{"compound": "SiH2 adsorbate on a bare m-HfO2(-111) slab", "system": "non-dissociative adsorption, θ = 0.76 nm⁻²", "method": "rev-vdW-DF2//r2SCAN+rVV10", "remark": "not checked against measurements; a bond of the surface opens", "E_slab+ads − E_slab − E_ads,free [eV]": -1.65}
{"compound": "atomic O adsorbed on amorphous SiO2 with 2.1 OSiMe3 and 2.1 OH per nm²", "system": "areal density of adsorbates: 0.69 nm⁻²", "method": "ωB97M-V//r2SCAN+rVV10", "remark": "not checked against measurements; distant slab atoms move, so it may depend on the cell's size; one small patch, and a learned potential made the glass; the surface is metastable, as it has a lower form; at best metastable, as a reacted form is lower in r2SCAN+rVV10; a bond of the surface opens", "E_slab+ads − E_slab − E_ads,free [eV]": -1.75, "ΔE_ads relative to ½ O2(g) [eV]": 0.92}